DFT results

rutile MgF2 in P42/mnm
functional: r2SCAN, from the elastic constants
longitudinal sound speed of a polycrystal: 7.49 km/s
shear sound speed of a polycrystal: 4.16 km/s
Debye temperature from the elastic constants: 614 K
experimental value: longitudinal speed of sound = 7.4 km/s (rutile, polycrystal), transverse speed of sound = 4.14 km/s (rutile, polycrystal), Debye temperature = 602 K (rutile, from elastic constants)

wolframite-type MoMnO4
functional: r2SCAN+U, from the elastic constants
longitudinal sound speed of a polycrystal: 5.92 km/s
shear sound speed of a polycrystal: 2.77 km/s
Debye temperature from the elastic constants: 404 K